Computed values

| Formula | Space group | System | Theory | Closest manganese–oxygen distance, charge state -2 [Å] | Distance of the Mn atom from the lattice site, charge -2 [Å] | Closest manganese–oxygen distance, charge state -4 [Å] | Distance of the Mn atom from the lattice site, charge -4 [Å] |
|---|---|---|---|---|---|---|---|
| WO3 | P21/c, No. 14 | Mn(W) defect | r2SCAN | 1.77 | 0.07 | 1.78 | 0.10 |